DFT results

Q: What does transition-state theory on r2SCAN+rVV10 give for the reaction O-H* + Mo(NtBu)2(NMe2)2 → O-Mo(NtBu)(NHtBu)(NMe2)2* (Mo(NtBu)2(NMe2)2 = bis(tert-butylimido)bis(dimethylamido)molybdenum) on methylated amorphous SiO$_2$ with 2.8 Si-CH$_3$/nm² and 1.4 OH/nm² (model of SiOCH) (1.45 nm² cell, gas at 10 Pa) (remark: this method missed its lab check on sticking probabilities; one patch of a glass that a learned potential made; the product can fall back, so it assumes a further step that takes 1 s; the slab may have a lower form; with estimated vibrations)?
A: The log10 of the net turnover frequency in s⁻¹ at 150 °C, neglecting competing reactions is -1.6, the log10 of the net turnover frequency in s⁻¹ at 250 °C, neglecting competing reactions is -4.6, the log10 of the net turnover frequency in s⁻¹ at 350 °C, neglecting competing reactions is -6.7 and the log10 of the net turnover frequency in s⁻¹ at 450 °C, neglecting competing reactions is -8.2.

Q: What does transition-state theory on r2SCAN+rVV10 give for the reaction N-H* + Hf(OtBu)4 → N-Hf(OtBu)3* + tBuOH (Hf(OtBu)4 = tetrakis(tert-butoxo)hafnium) on amorphous Si$_3$N$_4$ surface with 4.3 NH$_2$ nm⁻² and 4.3 NH nm⁻² (2.33 nm² cell, gas at 10 Pa) (remark: this method missed its lab check on sticking probabilities; its edge-sharing tetrahedra may be unusually reactive; one patch of a glass that a learned potential made; the slab has a lower form)?
A: The log10 of the net turnover frequency in s⁻¹ at 150 °C, neglecting competing reactions is 4.0, the log10 of the net turnover frequency in s⁻¹ at 250 °C, neglecting competing reactions is 2.7, the log10 of the net turnover frequency in s⁻¹ at 350 °C, neglecting competing reactions is 1.1 and the log10 of the net turnover frequency in s⁻¹ at 450 °C, neglecting competing reactions is 0.1.